Q: What does DFT (PBEsol) give for the Ni3CoFe2 (11-20) surface (P-3m1) (4.9 Å film)?
A: The density of states within about 0.2 eV of the Fermi level is 1.209 states/eV per atom, the spin polarisation near the Fermi level is -66.48 % and the largest spin moment on one atom is 2.961 μB.

Q: What does v2-sregTM give for a (010)-oriented film of Rh2Ti (about 12 Å thick, with Ta for the outermost Ti)?
A: The density of states within about 0.2 eV of the Fermi level is 0.544 states/eV per atom.

Q: What does r²SCAN+D3(BJ)-ATM+SOC give for ScAuZnAl (F-43m)?
A: The density of states within about 0.2 eV of the Fermi level is 0.278 states/eV per atom and the mean Fermi velocity is 8.441 10⁵ m/s.

Task: estimate the hybrid DFT (HSE06) result for a (100)-oriented film of SnTi5 (about 8 Å thick, with Nb for the outermost Ti).
Answer: density of states within about 0.2 eV of the Fermi level 0.948 states/eV per atom

Task: estimate the DFT (PBEsol) result for the (010) surface of Ni2AgSn (Ama2) (9.6 Å film).
Answer: density of states within about 0.2 eV of the Fermi level 0.786 states/eV per atom

Q: What does DFT (PBEsol) give for AlCrTi4N2 (P-6m2)?
A: The density of states within about 0.2 eV of the Fermi level is 0.697 states/eV per atom, the spin polarisation near the Fermi level is -6.42 %, the shear modulus (Hill average) is 92.04 GPa, the Young's modulus (Hill average) is 230.9 GPa, the elastic constant C11 is 312.1 GPa and the elastic constant C12 is 98.36 GPa.

Q: What does r²SCAN+D4 give for AlAg5 (Cmmm)?
A: The density of states within about 0.2 eV of the Fermi level is 0.282 states/eV per atom.

Task: estimate the hybrid DFT (HSE06) result for the beta-WB (100) surface (7.9 Å film).
Answer: density of states within about 0.2 eV of the Fermi level 0.318 states/eV per atom

Q: What does hybrid DFT (HSE06) give for the Ga4NiTi5 (110) surface (P4/mmm) (3.9 Å film) (remark: doubtful)?
A: The density of states within about 0.2 eV of the Fermi level is 0.270 states/eV per atom.

Q: What does DFT (r2SCAN) give for CuAgCo2 (I4/mmm)?
A: The density of states within about 0.2 eV of the Fermi level is 0.450 states/eV per atom, the mean Fermi velocity is 5.263 10⁵ m/s, the spin polarisation near the Fermi level is -41.12 % and the largest spin moment on one atom is 2.031 μB.

Q: What does DFT (r2SCAN) give for the InAuHf (11-20) surface (P-6m2) (9.3 Å film) (remark: doubtful)?
A: The density of states within about 0.2 eV of the Fermi level is 0.622 states/eV per atom.

Task: estimate the DFT (PBEsol) result for the (001) surface of La4Y4Sc (I4/mmm) (7.6 Å film).
Answer: density of states within about 0.2 eV of the Fermi level 1.927 states/eV per atom

Q: What does r²SCAN+SOC give for CuLaCa2 (P4mm)?
A: The density of states within about 0.2 eV of the Fermi level is 1.189 states/eV per atom and the mean Fermi velocity is 2.360 10⁵ m/s.

Task: estimate the r²SCAN+D3(BJ) result for a 2D sheet of V2Se (P4/nmm) (3 layers).
Answer: density of states within about 0.2 eV of the Fermi level 0.753 states/eV per atom

Task: estimate the hybrid DFT (HSE06) result for the (100) surface of SrZn3 (Pmmn) (8.6 Å film).
Answer: density of states within about 0.2 eV of the Fermi level 0.447 states/eV per atom

Q: What does DFT (PBEsol) give for the HfTiCN (110) surface (P4/mmm) (4.4 Å film)?
A: The density of states within about 0.2 eV of the Fermi level is 0.325 states/eV per atom.

Task: estimate the DFT (PBEsol) result for the Ag3AuBa3 (001) surface (C2/m) (15.9 Å film).
Answer: density of states within about 0.2 eV of the Fermi level 0.598 states/eV per atom

Task: estimate the hybrid DFT (HSE06) result for the Co2Sc5 (001) surface (C2/c) (12.6 Å film).
Answer: density of states within about 0.2 eV of the Fermi level 0.688 states/eV per atom

Q: What does PBEsol+SOC give for the Cu2UGe2 (100) surface (I4/mmm) (6.0 Å film)?
A: The density of states within about 0.2 eV of the Fermi level is 1.548 states/eV per atom, the largest spin moment on one atom is 2.306 μB and the largest orbital moment on one atom, in size is 3.131 μB.

Q: What does SOGGA give for the AlNbZrC (11-20) surface (P-6m2) (4.8 Å film)?
A: The density of states within about 0.2 eV of the Fermi level is 0.630 states/eV per atom.

Task: estimate the DFT (PBEsol) result for the GaPd5Pt6 (001) surface (Immm) (11.7 Å film).
Answer: density of states within about 0.2 eV of the Fermi level 1.356 states/eV per atom

Task: estimate the r²SCAN+rVV10 result for the (101) surface of Ti2Cr (I4/mmm) (5.8 Å film).
Answer: density of states within about 0.2 eV of the Fermi level 1.356 states/eV per atom

Task: estimate the DFT (PBEsol) result for a (10-11)-oriented film of Ga3Ba (about 7 Å thick).
Answer: density of states within about 0.2 eV of the Fermi level 0.660 states/eV per atom

Q: What does DFT (r2SCAN) give for the Ca3Sr2Ba (110) surface (P4/mmm) (13.0 Å film) (remark: doubtful)?
A: The density of states within about 0.2 eV of the Fermi level is 1.321 states/eV per atom.